First-principles data

Formula  Symmetry  Case  Method  Result
(010) W₃NbTa₂ surface  Cmmm, no. 65  20.4-Å-thick slab  r²SCAN+D3(BJ)  DOS within ~0.2 eV of E_F 0.773 states/eV per atom
(10-10) Cu₃Zr surface  P6₃/mmc, no. 194  9.7-Å-thick slab  GGA-PBEsol  DOS within ~0.2 eV of E_F 0.566 states/eV per atom
RuTa₂Si₂  C2/m, no. 12  -  HSE  DOS within ~0.2 eV of E_F 0.319 states/eV per atom
Ni₃Co₂  I4/mmm, no. 139  -  WC  DOS within ~0.2 eV of E_F 1.018 states/eV per atom; spin polarisation in the vicinity of the Fermi level -69.64 %; largest atomic spin magnetic moment 1.664 μ_B